TaC on InAlAs2(110); r2SCAN with HSE06 band edges (remark: this method failed a lab check: a barrier's change between two contacts on one III–V crystal; this method failed a lab check: a barrier's change between two nitrides or other such compounds on Si or Ge); electron barrier height: 0.28 eV; hole barrier height: 1.08 eV
Cu (111) bonded to orthorhombic perovskite-type YAlO3 (100); r2SCAN+rVV10 with HSE06 band edges; electron barrier height: 3.36 eV
film of YZn on α-Ga2O3 (0001); r2SCAN with HSE06 band edges (remark: this method failed its lab check); electron barrier height: -0.04 eV; hole barrier height: 4.67 eV
Pd2Si (0001) contact to hexagonal GaN (0001)A; r2SCAN+rVV10 with HSE06 band edges (remark: this method failed a lab check: a barrier's change between two metals on one substrate); electron barrier height: 1.01 eV; hole barrier height: 2.19 eV